RbScGeS4 in P21/m by r2SCAN+rVV10 shifted to the HSE06 gap -> refractive index n for 589 nm light polarised at 30° to the c axis 2.29, b-axis refractive index at 589 nm 2.35, n (λ = 589 nm, E at 11° to a) 2.46
Ta2Ni3Se8 in Pbam by r2SCAN shifted to the HSE06 gap -> refractive index at 589 nm for light polarized along a 3.71, b-axis refractive index at 589 nm 3.29, RI at 589 nm (along c) 4.08